First-principles data

r2SCAN run on LaIrP (space group #109), Ir-193 Moessbauer spectrometry finished: Ir isomer shift δ (vs. Ir metal) = 0.62 mm/s
r2SCAN run on TiTa2Nb (space group #123) finished: L* = 72, a* = 13, CIELAB b* (+ yellow, − blue) = -1, C* (CIELAB color) = 13
r2SCAN run on AgZn2Al (space group #160) finished: bulk modulus B = 95 GPa
r2SCAN run on ScRhAl5 (space group #123) finished: first-neighbor distance r(Rh–Al) = 2.50 Å, Al–Al nearest-neighbor distance = 2.72 Å, first-neighbor distance r(Sc–Al) = 2.89 Å
r2SCAN run on ScMo2Fe9 (space group #166) finished: electric field gradient Vzz at Sc = 2.97 ×10²¹ V/m², Sc quadrupolar asymmetry parameter ηQ = 0.00, Sc quadrupolar coupling constant CQ (absolute value) = 15.8 MHz, highest Sc NQR frequency = 3.39 MHz, electric field gradient Vzz at Mo = 4.20 ×10²¹ V/m², Mo quadrupolar asymmetry parameter ηQ = 0.00
r2SCAN+rVV10 run on Bi2Se3 (space group P-3m1) finished: effective mass of electrons = 0.19 mₑ; vs measured: Bi2Se3 (R-3m): electron mass 0.16 m_e (density-of-states, from transport, extrapolated to band edge)
r2SCAN+rVV10 run on Rh4InBi12 (space group #204) finished: density of states at the Fermi energy including spin-orbit interaction = 0.40 per eV per atom
HSE06 run on Cs3Cr2O8H (space group #15) finished: theoretical Eg = 4.44 eV
r2SCAN run on Nb7Ru (space group #139) finished: mean atomic volume = 17.3 Å³/atom
r2SCAN run on Ta2Nb5Au (space group #139) finished: hyperbolic bandwidth = 0.00 eV, mean interband ε″ (800–2500 nm) = 67
r2SCAN run on LaAu2InGe (space group #129) finished: L* = 77, a* = -1, CIELAB b* (+ yellow, − blue) = 1, C* (CIELAB color) = 1
r2SCAN run on Mg3Ir2Si3 (space group #62) finished: first-neighbor distance r(Ir–Si) = 2.33 Å, first-neighbor distance r(Mg–Si) = 2.71 Å